DFT (PBEsol) gives AgAuSn [F-43m] an electronic density of states near the Fermi level (within about 0.2 eV) of 0.369 states/eV per atom, a Fermi velocity averaged over the Fermi surface of 11.13 10⁵ m/s, a Hill-averaged shear modulus GH of 7.14 GPa, a VRH-averaged elastic modulus E of 20.86 GPa, a single-crystal elastic constant C11 of 95.49 GPa and a single-crystal elastic constant C12 of 87.10 GPa.

SevenNet-0 (machine-learned potential) gives trigonal AgLi2IrH6 [P-3m1] a lowest optical-branch frequency at the BZ center (negative for an imaginary mode) of 44.59 1/cm.